First-principles data

[MS-B86bl] WCl4 (C2/m), neutral W vacancy, 40-atom cell: calculated HOMO-LUMO gap = 0.000 eV